Simulation summary

Compound  Space group  Method  Result
Na5H7S4O18  P-1  DFT-r2SCAN  m_e* (12° from [011]) 0.53 m0; m_e* (25° from [1−10]) 0.54 m0; m_e* (17° from [11−1]) 0.55 m0
α-BBO (BaB2O4)  -  DFT-r2SCAN  electron mass m* in the basal (ab) plane 0.70 m0; c-axis electron effective mass 0.48 m0
SrCr2(SeO3)4  P2/m, no. 10  r2SCAN+U  electron m* (∥ b) 5.6 m0; m_e* (21° from [10−1]) 8.8 m0; m_e* (21° from [101]) 18 m0
Rb3AuSe2  R-3c  r2SCAN+rVV10  electron mass m* in the basal (ab) plane 0.70 m0; c-axis electron effective mass 0.24 m0
K2Sn(SH)6  R-3, no. 148  r2SCAN+rVV10  electron mass m* in the basal (ab) plane 0.72 m0; c-axis electron effective mass 0.56 m0
Tl2Sn(PO4)2  P-3, no. 147  DFT-r2SCAN  electron mass m* in the basal (ab) plane 0.77 m0; c-axis electron effective mass 7.5 m0
SnMoF5  C2/c  r2SCAN+U  c-axis electron effective mass 0.82 m0; effective electron mass along a* 0.89 m0; electron m* (∥ b) 0.90 m0
Rb2HgZrCl6  R-3  r2SCAN+rVV10  electron mass m* in the basal (ab) plane 2.6 m0; c-axis electron effective mass 5.0 m0
RbNaNiP2  Cmcm, no. 63  DFT-r2SCAN  m_e* along a 0.89 m0; c-axis electron effective mass 1.4 m0; electron m* (∥ b) 2.0 m0
ordered Sn0.75Ge0.25S  Pm, no. 6  r2SCAN+rVV10  electron effective mass at 11° from the c axis 0.60 m0; conduction-band effective mass normal to that direction 0.27 m0
SrAg2CuF6  P21/c, no. 14  DFT-r2SCAN  electron m* (∥ b) 7.8 m0; m_e* along a 9.8 m0
C17H15N2O3P  P-1  r2SCAN+rVV10  electron effective mass along a direction 19° from [100] 5.5 m0; m_e* (16° from [10−1]) 11 m0; effective mass of electrons (7° from the normal to the a–c plane) 29 m0
ZnPtF5  C2/c, no. 15  DFT-r2SCAN  conduction-band effective mass along the [101] axis 0.31 m0
Na2UMoO6  P21/c, no. 14  r2SCAN+U  effective electron mass at 2° to the ab-plane normal 1.2 m0; electron effective mass along a direction 2° from [100] 3.4 m0; electron m* (∥ b) 3.6 m0
SnVF4  C2/c, no. 15  r2SCAN+U  electron effective mass at 3° from the c axis 0.80 m0; electron eff. mass (3° off the (100) normal) 1.0 m0; electron m* (∥ b) 1.8 m0
C12H8AgN3O3S  P-1, no. 2  r2SCAN+rVV10  electron effective mass along a direction 6° from [100] 3.9 m0; m_e* (22° from [111]) 11 m0
C10H9CuN2O8  P-1, no. 2  r2SCAN+rVV10  electron eff. mass (10° off the (100) normal) 5.2 m0; electron effective mass at 3° from the c axis 50 m0
CsK2BP2  C2/c, no. 15  r2SCAN+rVV10  electron m* (∥ b) 0.45 m0; effective electron mass at 4° to the ab-plane normal 0.54 m0; electron effective mass along a direction 4° from [100] 0.81 m0
LaTaO4  Cmc21  DFT-r2SCAN  m_e* along a 1.0 m0; electron m* (∥ b) 2.3 m0; c-axis electron effective mass 2.4 m0
ScO2  C2/m, no. 12  DFT-r2SCAN  m_e* along a 1.1 m0; electron m* (∥ b) 1.4 m0; conduction-band effective mass normal to the (001) plane 15 m0
C13H18BrNO  P21, no. 4  r2SCAN+rVV10  electron effective mass along a direction 3° from [100] 4.4 m0; electron m* (∥ b) 7.3 m0; effective electron mass at 3° to the ab-plane normal 30 m0
HoYCr2O8  F222, no. 22  r2SCAN+U  m_e* along a 2.3 m0; c-axis electron effective mass 6.9 m0; electron m* (∥ b) 7.0 m0
K5H3Br2  C2/m, no. 12  r2SCAN+rVV10  electron effective mass along a direction 16° from [100] 0.46 m0; electron m* (∥ b) 0.61 m0; effective electron mass at 16° to the ab-plane normal 1.4 m0
C20H36N4O4P2S4  P-1  r2SCAN+rVV10  conduction-band effective mass along the [110] axis 0.64 m0; m_e* (4° from [1−10]) 2.1 m0